AmRb₄F₁₀ in C2/m by DFT-r2SCAN => ΔEf -2.9 eV atom⁻¹
Rb₂AsHCl₆ in Cm by r²SCAN+rVV10 => ΔEf -1.4 eV atom⁻¹
IrPuLi in P4/nmm by DFT-r2SCAN => ΔEf -0.5 eV atom⁻¹
Rh₂CaB₂ in I4/mmm by DFT-r2SCAN => ΔEf -0.6 eV atom⁻¹
PdNi₂Ge₂ in Immm by DFT-r2SCAN => ΔEf -0.3 eV atom⁻¹
FeSr₂SbO₆ in C2/m by r²SCAN+U => ΔEf -2.5 eV atom⁻¹
BiB₂O₅H in P3₁ by DFT-r2SCAN => ΔEf -2.0 eV atom⁻¹
TaNaKCl₆ in P3̄1c by r²SCAN+rVV10 => ΔEf -1.9 eV atom⁻¹
In₃IrLa₃Si₂ in P6̄2m by DFT-r2SCAN => ΔEf -0.8 eV atom⁻¹
MgNaBr₂Cl in Cmcm by DFT-r2SCAN => ΔEf -1.9 eV atom⁻¹
KZn₂HP₂O₈ in P1̄ by DFT-r2SCAN => ΔEf -2.1 eV atom⁻¹
Ca₂MnB₂O₆ in P1̄ by r²SCAN+U => ΔEf -2.9 eV atom⁻¹